B2Se3 in P3121 / GGA-PBEsol / conduction-band effective mass 1.27 m0
tetragonal Ag2 Cu1 Fe1 O8 P2 in P-4, No. 81, -1.5% uniaxial strain along [001] / revPBE0 (remark: doubtful: it relaxed to a cell whose proportions differ from the given one's by over 8%) / cell volume per atom 14.4 A^3/atom
cubic Li-Zr-Pd-Tl compound LiZrPdTl in P-43m, No. 215 / MACE-MPA-0 (machine-learned potential) / minimum optical phonon frequency ω_min at the Γ point (imaginary modes negative) 39.20 cm⁻¹
IrAlO4 in I41md, at 5 GPa / r²SCAN / cell volume per atom 9.6 A^3/atom
rhombohedral Li2 O6 Si1 Te1 in R3, No. 146 / GGA-PBEsol / minimum optical phonon frequency ω_min at the Γ point (imaginary modes negative) 207.0 cm⁻¹ / mean high-frequency relative permittivity 3.476 / directionally averaged long-wavelength refractive index 1.864 / double refraction (ne − no) -0.217
cubic C1 S2 in Pa-3, No. 205, at 2 GPa / HSE06+D3 / cell volume per atom 23.5 A^3/atom
hexagonal Ge2 Hf3 Ni3 Si1 in P-62m, No. 189 / HSE / calculated band gap Eg 0.00 eV
tetragonal Ba4 I1 Sb1 Te2 in I4/mmm, No. 139 / PET-MAD-S 1.6+D3(BJ) (machine-learned potential) / elastic tensor component C44 10.71 GPa / ν (Hill average) 0.250 / polycrystalline P-wave velocity 3.183 km/s / transverse sound velocity vt of the polycrystalline aggregate 1.838 km/s / θD from the mean sound velocity 172.8 K